| Compound | Theory | Remark | Thermodynamic threshold energy at 0 K [eV] |
|---|---|---|---|
| gas-phase ion-pair formation e⁻ + SbCl2(SMe) → SbCl2⁺ + SMe⁻ + e⁻ | ωB97M-V//ωB97X-D3(BJ) | not checked against measurements | 9.03 |